First-principles data

12.1 Cl atoms per nm² between two CsCl-type NiAl(110) crystals, layers listed bottom to top, close-packed directions aligned
functional: DFT-r2SCAN
remark: this method missed its lab check; an idealized interface; the parted faces rebuild; a small or negative work is unsure; a lower structure may exist
W_sep,min: 0.04 J m⁻²